First-principles data

With DFT-r2SCAN, we obtain for HfVAl₆ [P4/mmm, tetragonal] a stiffness coefficient c11 of 228 GPa, a stiffness coefficient c12 of 92.3 GPa, a stiffness coefficient c13 of 50.1 GPa, a stiffness coefficient c33 of 253 GPa, a stiffness coefficient c44 of 110 GPa and a stiffness coefficient c66 of 144 GPa.
Calculations on GdFe2Si2 [I4/mmm] with DFT-r2SCAN yield an electric field gradient V_zz at Gd of -2.81 ×10²¹ V/m², an asymmetry parameter η of the Gd EFG tensor of 0.00, a size of the Gd NMR quadrupolar coupling C_Q of 86.4 MHz, a Gd NQR frequency ν_NQR (highest line) of 43.2 MHz, an electric field gradient V_zz at Fe of -1.61 ×10²¹ V/m² and an asymmetry parameter η of the Fe EFG tensor of 0.00.
With DFT-r2SCAN, we obtain for SiO₂ [P6₃22, hexagonal] an average QTAIM atomic volume of Si of 2.7 Å^3 and an average QTAIM atomic volume of O of 18.8 Å^3.
Calculations on ordered Li₂Cd₀.₅Zn₀.₅Sn [P4̄m2, tetragonal] with DFT-r2SCAN yield a volume per atom of 18.1 A^3/atom.